We ran r2SCAN+rVV10 shifted to the HSE06 gap on CsCuK4Sb2 [R-3m] and found that its refractive index at 589 nm (across c) is 2.89 and its refractive index at 589 nm (along c) is 3.80.
When Ba3HfMn2O9 [P63/mmc] is calculated with r2SCAN+U, the mean Bader basin volume (Ba) is 21.4 Å³, the mean Bader basin volume (Mn) is 6.7 Å³, the mean Bader basin volume (Hf) is 9.7 Å³ and the mean Bader basin volume (O) is 12.4 Å³.
When AlB2-type B2V [P6/mmm] is calculated with DFT-r2SCAN, the mean Bader charge (V) is 1.31 e and the mean Bader charge (B) is -0.65 e.
We ran DFT-r2SCAN on F5PdRu [P-1] and found that its states at the Fermi level is 0.21 per eV per atom.
When LaRuSn [Pnma] is calculated with DFT-r2SCAN, the resistivity times mean free path along worst axis is 34.2 ×10⁻¹⁶ Ω m².
We ran r2SCAN shifted to the HSE06 gap + spin-orbit coupling on AsF6Rb2Tl [R3] and found that its onset of direct absorption at 1 per μm is 5.14 eV, its calculated onset above band gap is 0.08 eV, its onset of direct absorption at 10 per μm is 5.45 eV, its direct absorption at 589 nm is 0.00 per μm and its efficiency of an ideal solar cell 0.5 μm thick by direct absorption is 0.0 %.
We ran DFT-r2SCAN on Hf2NPt [Cmcm] and found that its permittivity at 633 nm (ε1) is 3.7 and its permittivity at 633 nm (ε2) is 16.
When As2NbO8Tl [P-3m1] is calculated with DFT-r2SCAN, the field gradient Vzz (As) is -13.3 ×10²¹ V/m², the field gradient's asymmetry (As) is 0.00, the quadrupole coupling size (As) is 100 MHz and the highest NQR line (As) is 50.0 MHz.
We ran DFT-r2SCAN on Ni2Pt3Y [P6/mmm] and found that its mean interband ε2 from 800 to 2500 nm is 53.
We ran r2SCAN+rVV10 on Cu2Se3Zr [P21/m] and found that its calculated band gap is 0.47 eV.
When AlAu4Mg3 [P4/mmm] is calculated with DFT-r2SCAN, the colour CIELAB (L*) is 94, the colour CIELAB (a*) is -1, the colour CIELAB (b*) is 0.00 and the colour CIELAB (C*) is 1.
When (NH4)2C4O4 [P21/c] is calculated with r2SCAN+rVV10, the mean electron effective mass is 5.80 electron masses.
When FeS5Th2 [C2/c] is calculated with DFT-r2SCAN, the mean electron effective mass is 9.10 electron masses.
We ran DFT-r2SCAN on Y2Au3In5 [Cmc21] and found that its electrons per atom (filled shells, Y 4d) is 2.1, its band centre from the Fermi level (filled shells, Y 4d) is -2.45 eV, its electrons per atom (filled shells, Au 5d) is 9.5, its band centre from the Fermi level (filled shells, Au 5d) is -5.30 eV, its electrons per atom (filled shells, In 5s) is 1.2 and its band centre from the Fermi level (filled shells, In 5s) is -5.90 eV.
When Ca2O12Rb2S3 [P213] is calculated with DFT-r2SCAN, the electrons per atom (filled shells, Rb 4p) is 6.0, the band centre from the valence band top (filled shells, Rb 4p) is -8.50 eV, the electrons per atom (filled shells, S 3p) is 1.2, the band centre from the valence band top (filled shells, S 3p) is -5.83 eV, the electrons per atom (filled shells, O 2p) is 5.0 and the band centre from the valence band top (filled shells, O 2p) is -2.50 eV.
When KEu(NH2)4 [C2/c] is calculated with r2SCAN shifted to the HSE06 gap, the calculated onset above band gap is 0.00 eV, the onset of direct absorption at 10 per μm is 2.70 eV, the direct absorption at 589 nm is 0.00 per μm and the efficiency of an ideal solar cell 0.5 μm thick by direct absorption is 12.5 %.